First-principles data

Task: estimate the LDA result for ZnTl$_2$SnAs$_4$ (space group I$\bar{4}$2m).
Answer: volume 26.8 Å³/atom

Task: estimate the HSE06+D3(BJ) result for PtSSe (space group C2/m) (+2.4% (100) biaxial strain).
Answer: lowest optical phonon at the zone centre (negative if imaginary) 103.3 cm⁻¹

Q: What does PBEsol give for RbMgH$_2$F (space group P4/mmm) (+2.25% strain along [110], no Poisson relaxation) (remark: without LO-TO splitting)?
A: The top optical phonon is 1054 cm-1.

Q: What does r2SCAN give for Cs$_2$SrMg$_2$S$_4$ (space group C2/m)?
A: The volume is 29.9 Å³/atom.

Task: estimate the PBEsol result for Pb$_2$SnSe$_2$Te (space group P$\bar{3}$m1) (+3% (10$\bar{1}$0) biaxial strain) (remark: without LO-TO splitting).
Answer: top optical phonon 136 cm-1

Q: What does r2SCAN give for Ba$_2$Ag$_2$AsP (space group P$\bar{6}$m2)?
A: The lattice constant a is 4.567 Å, the lattice constant c is 8.973 Å, the density is 6.109 g/cm³, the mean distance to the nearest neighbour is 2.905 Å and the mean distance from Ag to its 3 nearest neighbours is 2.637 Å.

Task: estimate the HSE06 result for magnesium metasilicate (space group R$\bar{3}$) (constrained to the MgGeO$_3$ lattice).
Answer: computed band gap 6.49 eV
As measured, unstrained MgSiO3 (enstatite, Pbca) has a band gap of 8.8 eV (300 K, normal-incidence specular reflectance).

Task: estimate the HSE06 result for CrTiCN (space group R3m) (at 7.5 gigapascals).
Answer: lowest optical phonon at the zone centre (negative if imaginary) 222.5 cm⁻¹

Q: What does HSE12s give for Ti$_6$Ga$_2$C (space group P$\bar{6}$2m)?
A: The volume is 14.6 Å³/atom.

Q: What does HSE06 give for TaPtAl (space group F$\bar{4}$3m) (-3.6% strain along [110], no Poisson relaxation)?
A: The computed smallest direct gap is 0.788 eV.

Task: estimate the HSE06 result for Ta$_2$SiC (space group P6$_3$/mmc).
Answer: bulk modulus 242 GPa

Q: What does PET-OMat-S (machine-learned potential) give for WHfTiO$_6$ (space group P312) (remark: without LO-TO splitting)?
A: The top optical phonon is 694 cm-1.